Simulation summary

tetragonal Y2IrCu intermetallic (space group P4/mmm, no. 123) | r2SCAN meta-GGA | volume 20 Å³ per atom